First-principles data

PET-OMAD-S (machine-learned potential) run on Bi8Pd3Pt in R-3, rhombohedral finished: atomic volume = 25 A^3/atom
HSE06 run on Ag3ScY2S6 in P31m, trigonal finished: atomic volume = 23 A^3/atom